Computed values

DFT (LDA) gives TlKTeCl6 (space group R-3m) ((2+2) SL) a hole effective mass (harmonic mean over directions) of 1.958 m₀.
DFT-PBE predicts that NbTaLiKO6 (space group R3) ((2+2) SL) (remark: doubtful) has a hole effective mass (harmonic mean over directions) of 1.867 m₀.
PBE+D3 predicts that AlGaIn2As4 (space group Pmm2) has a hole effective mass (harmonic mean over directions) of 0.078 m₀.
DFT-r2SCAN predicts that sodium metaniobate (space group Amm2) (remark: doubtful) has a hole effective mass (harmonic mean over directions) of 1.585 m₀.
vdW-DF-cx gives caesium magnesium bromide (space group P6_3/mmc) a hole effective mass (harmonic mean over directions) of 1.281 m₀.
DFT-PBEsol predicts that Mg2TeSe (space group P4/mmm) (1 + 1 superlattice) has a hole effective mass (harmonic mean over directions) of 0.301 m₀.
PBE+SOC gives BaFCl (space group P4/nmm) a hole effective mass (harmonic mean over directions) of 1.536 m₀.
DFT-PBE predicts that GaInScN3 (space group Imm2) has a hole effective mass (harmonic mean over directions) of 0.479 m₀.